Computed values

Task: estimate the r2SCAN+rVV10 result for yttrium sulfide (Y2S3) (Pnma, orthorhombic).
Answer: B_0 87 GPa

Q: What does r2SCAN+U give for CoAlO3 (P21/c)?
A: The B_0 is 264 GPa.

Task: estimate the PBE result for ZrIr (Cmcm, orthorhombic).
Answer: B_0 188 GPa

Q: What does r2SCAN give for Tc3Rh (Pmmn, orthorhombic)?
A: The B_0 is 317 GPa.

Task: estimate the r2SCAN+rVV10 result for Cs2PdF4 (C2/m, monoclinic).
Answer: B_0 25 GPa

Task: estimate the r2SCAN+rVV10 result for Ge2SiO6 (Pmc2_1, orthorhombic).
Answer: B_0 84 GPa

Q: What does r2SCAN give for Nb2CoB2H (P4/mbm) (no spin)?
A: The B_0 is 272 GPa.

Task: estimate the r2SCAN+rVV10 result for SrCrO2 (P4/mmm, tetragonal).
Answer: B_0 125 GPa

Task: estimate the r2SCAN+rVV10 result for CsGeIO6 (P312).
Answer: B_0 65 GPa

Q: What does PBE give for BC8N (R3m, rhombohedral)?
A: The B_0 is 415 GPa.

Task: estimate the r2SCAN result for Ba3MgO4 (P2_1/m, monoclinic).
Answer: B_0 76 GPa

Task: estimate the r2SCAN result for GdTiMoN4 (Cmc2_1, orthorhombic).
Answer: B_0 204 GPa

Q: What does r2SCAN give for GdPdGe2 (Cmcm, orthorhombic)?
A: The B_0 is 101 GPa.

Task: estimate the r2SCAN result for WFeC (Pnma) (no spin).
Answer: B_0 348 GPa

Q: What does r2SCAN+rVV10 give for RbBeAs (P6_3/mmc, hexagonal)?
A: The B_0 is 43 GPa.

Task: estimate the r2SCAN result for Fe2CoBeSi2 (I4/mmm).
Answer: B_0 259 GPa

Q: What does PBE give for Pr2BeSiB6 (Amm2, orthorhombic)?
A: The B_0 is 134 GPa.

Q: What does r2SCAN give for Cr2NiB2 (Immm, orthorhombic) (spin-restricted)?
A: The B_0 is 304 GPa.

Task: estimate the PBE result for chalcopyrite BeCN2 (I-42d).
Answer: B_0 314 GPa

Q: What does PBE give for Zr3B4S (P-6m2)?
A: The B_0 is 205 GPa.

Task: estimate the PBE result for YB3 (Pbam, orthorhombic).
Answer: B_0 151 GPa

Q: What does r2SCAN give for monoclinic Sr2CaWO6?
A: The B_0 is 128 GPa.

Task: estimate the r2SCAN result for γ-titanium aluminide (P4/mmm, tetragonal).
Answer: B_0 122 GPa
When TiAl (γ, P4/mmm) is measured, the bulk modulus is 110 GPa (298 K).

Task: estimate the r2SCAN+rVV10 result for SmAsS (Pnma, orthorhombic).
Answer: B_0 89 GPa